Computed values

1. RuCu₃ [Cmmm, orthorhombic]: DFT (PBEsol) heat of formation 0.2 eV per atom
2. LiCa₄Al₃N₆ [Im3̄m, cubic]: SevenNet-0 (machine-learned potential) heat of formation -0.4 eV per atom
3. Al₃B₂NP₄ [R3m, rhombohedral]: PET-MAD-S 1.6 (machine-learned potential) heat of formation -0.5 eV per atom
4. Ag₂Zn₂AlGaSe₆ [P1, triclinic]: HSE06 hybrid DFT heat of formation -0.7 eV per atom
5. KScC₂O₆ [R3̄, rhombohedral]: DFT (PBEsol) heat of formation -2.2 eV per atom
6. LaYAuPd [F4̄3m, cubic]: SCAN heat of formation -0.9 eV per atom
7. Bi4S3O4 [Amm2]: HSE06 hybrid DFT heat of formation -0.8 eV per atom
8. Sr₂CuSn₃ [Cm, monoclinic]: MACE-MPA-0 (machine-learned potential) heat of formation -0.5 eV per atom